DFT results

Calculations on a thin (010)-oriented layer of Ta2NbP (film thickness ~14 Å, plane indexed on the ordered lattice, V replacing the outermost Nb atoms) with DFT-PBEsol yield a density of states within about 0.2 eV of the Fermi level of 0.768 states/eV per atom. Calculations on the Ti2NbIn(001) surface [Cmcm] (thickness t = 7.1 Å) with DFT-r2SCAN yield a density of states within about 0.2 eV of the Fermi level of 1.381 states/eV per atom. With DFT-r2SCAN, we obtain for the Nb2PdAl3(10-10) surface [P6_3/mmc] (thickness t = 4.5 Å) a density of states within about 0.2 eV of the Fermi level of 0.913 states/eV per atom. Calculations on the Ta2W(10-11) surface [P-3m1] (thickness t = 9.2 Å) with HISS yield a density of states within about 0.2 eV of the Fermi level of 0.694 states/eV per atom.